{"formula": "Mg₄SeTe₃", "sg": "I4̄2m", "xc": "r2SCAN", "formation energy per atom [eV per atom]": -1.15}
{"formula": "Mg₂SiTe₃Se", "sg": "Cm", "xc": "HLE16", "direction-averaged optical dielectric constant": 4.711, "static refractive index n(0) averaged over directions": 2.171}
{"formula": "Mg3SnSe4", "sg": "Cmmm", "xc": "HSE06", "calculated minimum direct band gap [eV]": 2.078}
{"formula": "Ba₄CaTe₅", "sg": "I4/mmm", "xc": "HSE06", "formation energy per atom [eV per atom]": -1.97}
{"formula": "CoPtSi₄", "sg": "P4/mmm", "case": "at a pressure of 6 GPa", "xc": "SevenNet-0 (machine-learned potential)", "remark": "doubtful: it relaxed to a cell whose proportions differ from the given one's by over 8%", "mean atomic volume [Å3/atom]": 13.9}
{"formula": "Ag₄Ta₂AsPO₁₂", "sg": "P1", "xc": "HSE12s", "calculated band gap [eV]": 3.76}
{"formula": "YPdAuAg", "sg": "F222", "xc": "HSE06", "DOS within ~0.4 eV of E_F [states/eV per atom]": 0.365}
{"formula": "K₂ZrCl₂I₄", "sg": "C2/m", "xc": "evGW@r2SCAN", "calculated minimum direct band gap [eV]": 4.531}
{"formula": "PtGaSi", "sg": "F-43m", "xc": "SG4", "wavenumber of the lowest-lying optical phonon at the Brillouin zone centre (negative if imaginary) [cm^-1]": 188.0}
{"formula": "BeHg₂O₃", "sg": "Imm2", "xc": "MACE-MPA-0+D3(BJ) (machine-learned potential)", "formation energy per atom [eV per atom]": -1.09}
{"formula": "Pb2SeTe", "sg": "P4/nmm", "case": "+0.8% biaxial strain in the (001) plane", "xc": "PET-OMat-S (machine-learned potential)", "strain energy per atom [meV/atom]": 1.398, "mean in-plane stress σ_∥ (positive = tensile) [GPa]": 0.831}
{"formula": "GeSi₃", "sg": "P4̄m2", "case": "at a pressure of 0.5 GPa", "xc": "revPBE0", "calculated band gap [eV]": 1.59}